DFT results

Mg2GaAlIn2O8 (Cm) / GGA-PBEsol / harmonic average of the effective mass of holes over crystal directions: 1.417 m_e / median energy of optical transitions: 8.864 eV / enthalpy of mixing ΔH_mix from the R3m end members Mg2GaAl3O8 and Mg2GaIn3O8: 38.35 meV/atom
orthorhombic InS6Sb3 (Cmc21, no. 36), sheet, 2 monolayers / r2SCAN+D3(BJ) (remark: doubtful: two programs disagree under rVV10) / harmonic average of the effective mass of holes over crystal directions: 0.962 m_e
BiSeBr (P3m1), sheet, 4 layers / DFT-LDA / harmonic average of the effective mass of holes over crystal directions: 1.515 m_e
triclinic AgAl2CuSTe3 (P1, no. 1) / HSE / harmonic average of the effective mass of holes over crystal directions: 0.352 m_e / enthalpy of mixing ΔH_mix from the C2 end members Cu2Al2STe3 and Ag2Al2STe3: 7.192 meV/atom
PbSnSSe (Cm) / r²SCAN / harmonic average of the effective mass of holes over crystal directions: 0.125 m_e
orthorhombic BiKMg2RbSb (Imm2, no. 44) / mBEEF (remark: doubtful) / harmonic average of the effective mass of holes over crystal directions: 0.506 m_e
triclinic Ge4SSeSn4Te6 (P-1, no. 2) / r²SCAN (remark: doubtful: the gap is so narrow that the bands may be inverted) / harmonic average of the effective mass of holes over crystal directions: 0.036 m_e
tetragonal AgCuI4Mg (I-4, no. 82) / r²SCAN / harmonic average of the effective mass of holes over crystal directions: 0.945 m_e / arithmetic mean of the Voigt and Reuss shear moduli: 7.58 GPa / Young's modulus E in the Hill approximation: 19.78 GPa / enthalpy of mixing ΔH_mix from the I-42m end members MgCu2I4 and MgAg2I4: -0.366 meV/atom / Hill-averaged Poisson ratio: 0.305 / longitudinal wave velocity of the polycrystalline aggregate: 2.387 km/s
K2PbMo2O8 (R-3m) / GGA-PBEsol / harmonic average of the effective mass of holes over crystal directions: 0.989 m_e
trigonal O5Sc2Zn2 (P-3m1, no. 164) / optPBE-vdW (remark: doubtful) / harmonic average of the effective mass of holes over crystal directions: 1.339 m_e
trigonal AsK2Pb2Sb (P3m1, no. 156) / GGA-PBEsol / harmonic average of the effective mass of holes over crystal directions: 0.372 m_e / arithmetic mean of the Voigt and Reuss shear moduli: 12.05 GPa / Young's modulus E in the Hill approximation: 30.44 GPa / elastic stiffness c11: 42.23 GPa / elastic stiffness c12: 15.47 GPa
rhombohedral BaSrTe2 (R-3m, no. 166) / GGA-PBEsol / harmonic average of the effective mass of holes over crystal directions: 0.376 m_e
rhombohedral AsB4P2Sb (R3m, no. 160) / r2SCAN+D4 / harmonic average of the effective mass of holes over crystal directions: 0.286 m_e
monoclinic BiBr3La2O6Sn3 (Cm, no. 8) / r²SCAN / harmonic average of the effective mass of holes over crystal directions: 1.118 m_e / enthalpy of mixing ΔH_mix from the Fmm2 end members LaSnO2Br and BiSnO2Br: -5.912 meV/atom
tetragonal GeO8SiZr2 (I-4m2, no. 119) / r²SCAN / harmonic average of the effective mass of holes over crystal directions: 2.672 m_e / arithmetic mean of the Voigt and Reuss shear moduli: 98.01 GPa / Young's modulus E in the Hill approximation: 255.9 GPa / elastic stiffness c11: 393.3 GPa / elastic stiffness c12: 76.84 GPa / elastic stiffness c13: 149.6 GPa
monoclinic In2S3Se2 (C2/m, no. 12) / rev-vdW-DF2 / harmonic average of the effective mass of holes over crystal directions: 0.354 m_e
RbMgIrCl6 (P312) / TASK (remark: doubtful) / harmonic average of the effective mass of holes over crystal directions: 4.226 m_e
MgCd4S5 (I-4m2) / mBEEF / harmonic average of the effective mass of holes over crystal directions: 0.529 m_e
monoclinic GeS5Se5Sn4 (Cm, no. 8) / r2SCAN+D3(BJ) (remark: doubtful) / harmonic average of the effective mass of holes over crystal directions: 0.671 m_e
trigonal NiO8Pt3 (P-3m1, no. 164) / rev-vdW-DF2 / harmonic average of the effective mass of holes over crystal directions: 2.427 m_e / max. Γ phonon freq. (computed cell): 591.5 cm-1 / enthalpy of mixing ΔH_mix from the P-3m1 end members NiO2 and PtO2: 15.59 meV/atom
AgCuAl2Te4 (I-42m) / SOGGA / harmonic average of the effective mass of holes over crystal directions: 0.207 m_e / arithmetic mean of the Voigt and Reuss shear moduli: 20.02 GPa / Young's modulus E in the Hill approximation: 53.69 GPa / elastic stiffness c11: 72.96 GPa / elastic stiffness c12: 48.83 GPa / elastic stiffness c13: 47.23 GPa
orthorhombic As2CsNaPt (Cmcm, no. 63) / AM05 / harmonic average of the effective mass of holes over crystal directions: 0.686 m_e
orthorhombic CdKS4SiTl (I222, no. 23) / mBJ / harmonic average of the effective mass of holes over crystal directions: 2.078 m_e
monoclinic Cd5HgS3Se3 (Cm, no. 8) / optPBE-vdW / harmonic average of the effective mass of holes over crystal directions: 0.180 m_e